Computed values

AMSET, without screening, in r2SCAN with spin-orbit coupling gives chalcopyrite magnesium germanium diarsenide (temperature: 900, carriers: electrons, doping: 19) an AMSET thermopower at n = 10¹⁹ cm⁻³ and T = 900 K of -399 uV/K.
DFT-r2SCAN predicts that Pt2GeO6 (P42/mnm) has a calculated E_g^dir of 0.79 eV.
r2SCAN+rVV10 predicts that Nb₂Se (P4/nmm) has a ρ of 7.71 g/cm3, a formation energy with respect to competing phases of 7 meV per atom, an E_coh of 6.04 eV/atom and a Fermi-level density of states of 0.61 per eV per atom.
r2SCANh predicts that grossular (Al₂Ca₃Si₃O₁₂) has a ΔH_f of -3.3 eV/atom. In the lab, it shows a formation enthalpy of -6640 kJ/mol (grossular, 298 K).